Calculated properties

Q: What does r²SCAN+rVV10 give for S adatom on a bare Mo(110) slab (coverage of 0.89 nm⁻²)?
A: The shortest interfacial S-Mo bond, adsorbate S to substrate Mo is 2.38 Å.